With r²SCAN, we obtain for the YbFe4Ge2 (100) surface (P42/mnm) (slab thickness = 10.6 Å) (remark: doubtful) a work function of 4.46 eV. Calculations on the (001) surface of TiCo (Cmcm) (6.0 Å film) with HSE12 yield a calculated band gap of 0.00 eV. As measured, bulk TiCo (Pm-3m) has a band gap of 0 eV (a metal, no gap). With r²SCAN, we obtain for a neutral C vacancy (V_C) (site 1 of 3) in NbTi5C6 (P-3m1) (48 atoms per supercell, pure elements as reference) a defect formation energy of 1.27 eV. With HSE06, we obtain for a neutral Se vacancy (V_Se) (site 3 of 3) in Ca4MgSe5 (R-3m) (40 atoms per supercell, pure elements as reference) a defect formation energy of 4.65 eV.